First-principles data

Q: What does rev-vdW-DF2 give for solid Co(C6H12N3OS)3 (C6H12N3OS has SMILES CN(C)C(=O)N=C([S-])N(C)C) (molecular crystal, space group P21/c, Z = 4 in the primitive cell)?
A: The volumetric mass density is 1.444 g/cm3 and the unique-axis lattice constant is 11.929 Å.

Q: What does ωB97M-V/C-PCM//B3LYP-D4 give for the aqueous oxidation of the Ge-H bond of GeH2(SiH3)-H (a cluster model of SiGe) by H2O2 with HCl (3 further explicit waters, etchant at 1 mol/L, its parts already together, one-step oxidation) (remark: this method missed its lab check)?
A: The relative Gibbs energy of the pre-reactive complex (25 °C, separated reactants as zero) is 39.0 kJ/mol and the ΔGPC relative to isolated reactants (T = 25 °C) is -343.2 kJ/mol.

Q: What does DFT-HSE06 give for interstitial C near the interface of Al2O3 on 4H-SiC(0001) (4.0 Å into the amorphous Al2O3 from interface 2, the C face, (000-1), of 4H-SiC against Al2O3, bonded to 1 Al + 2 O at charge +2, bonded to 5 Al at charge -4) (remark: one site in one model; its depth differs with its charge; this method missed its lab check)?
A: The A_iso(C-13) at the site of maximum spin density, q = -3 is 95.9 MHz.

Q: What does PBEsol on HSE06 geometries give for a S substitutional adjacent to a Te substitutional in diamond cubic silicon [Fd-3m] (charge +1, spin 1/2, about Cs symmetry, nucleus: Te with 3 Si at 2.56 to 2.57 Å, part of the defect, 4.04 Å from the atom with the most spin) (remark: probably depends on the cell's size; sensitive to the k-mesh)?
A: The atomic spin population (Voronoi partitioning) is 0.014 electrons.

Q: What does HSE06 ΔSCF give for a Zr atom (bonded to 1 N at 2.02 Å and 7 O at 2.12 to 2.54 Å; bonded to the added N; 1.4 Å into the orthorhombic Hf0.5Zr0.5O2 from the interface) at an O vacancy with added N (charge +1; 0.6 Å into the orthorhombic Hf0.5Zr0.5O2 from the interface) in a stack of orthorhombic Hf0.5Zr0.5O2(100) slab supported on non-crystalline SiO2 (remark: atoms' shifts narrowly missed their lab check; one small model of the interface; the alloy is an ordered stand-in; includes a wider rearrangement of the stack)?
A: The Zr 3d core-level binding-energy shift relative to the mean line inside the defect-free orthorhombic Hf0.5Zr0.5O2 is -0.31 eV.

Q: What does DFT-HSE06 give for polar orthorhombic (Pca21) HfO2 with Mg on 3.12% of the cation sites and Nb on 6.25% of the cation sites (stress-free, one quasi-random Hf29Nb2MgO64 cell, single domain, axis 1 the long one and 3 along the polarization as counted from fluorite) (remark: not checked against measurements)?
A: The e33 is -1.35 C m⁻², the e31 is -2.21 C m⁻², the e32 is -1.52 C m⁻², the e15 is -0.36 C m⁻² and the e24 is 0.56 C m⁻².

Task: estimate the harmonic transition-state theory on r2SCAN+rVV10//rev-vdW-DF2 result for the reaction Ti(cyclo[CCHCHCHCHCH])(C6H6)* → Ti(C6H6)* + cyclo[CCHCHCHCHCH]* on Si/Ti-terminated Ti5Si3(0001) (remark: the same calculation in rev-vdW-DF2 missed its lab check on barriers; run without spin, with rev-vdW-DF2's change with spin added; the program warned about an electronic state; a much lower path may exist).
Answer: log10(k1/s⁻¹), forward step, T = 200 °C -4.5, log10(k1/s⁻¹), forward step, T = 300 °C -1.5, log10(k1/s⁻¹), forward step, T = 400 °C 0.7 and common logarithm of the rate constant of the back reaction in s⁻¹ per site, at 300 °C and unit coverages 1.2

Task: estimate the PBEsol on rescaled r2SCAN geometries result for an additional Br atom in a-Ti37Al27C36 (in one cell, at the highest saddle of the easiest endless path, with nearby atoms Al 2.35, Ti 2.44, Al 2.60, Ti 2.64, Al 2.69 Å away, without zero-point energy) (remark: not checked against measurements; for H in metallic glasses such barriers are mostly above the measured ones; a learned potential made the glass).
Answer: activation energy of permeability (per atom, from Br2 gas) 3.56 eV

Task: estimate the RPBE result for molybdenum segregated at the Ir(111)∥N-terminated wz-AlN(000-1) coincidence interface (one solute atom per 0.77 nm², with AlN strained 1% and 1% to fit a 4:3 surface-cell match at 30° rotation) (remark: not checked against measurements; an idealized interface, with no sites tried inside the AlN).
Answer: solute segregation energy to the lowest-energy site from a substitutional site in bulk Ir (negative if bound) -0.03 eV

Q: What does RPBE//rev-vdW-DF2 give for the reaction CCHC(O)O* → CCHCO* + O* on Pt(111)?
A: The ETS − EIS, with the adsorbed reactant as initial state is 1.62 eV.

Q: What does transition-state theory on r2SCAN+rVV10 give for a single Al adatom at an A step (with a square microfacet) of Au(111) (remark: this method missed its lab check on barriers; the adatom is metastable, as it's lower once it enters or rearranges the surface; only a scale, as the barrier is under 3 kT)?
A: The terrace hopping rate per path at 25 °C is 2.1e+11 s⁻¹, the terrace hopping rate per path at 100 °C is 3.8e+11 s⁻¹, the terrace hopping rate per path at 250 °C is 7.3e+11 s⁻¹ and the terrace hopping rate per path at 400 °C is 1e+12 s⁻¹.

Q: What does r2SCAN+rVV10 give for C2H4 adsorbed on the bare (111) facet of Al (molecular adsorption, coverage 0.91 nm⁻²)?
A: The shortest C_ads–Al_surf bond distance is 2.04 Å, the maximum adsorption-induced C–C bond length change is 0.206 Å and the largest C-H bond length change, adsorbed minus free molecule is 0.011 Å.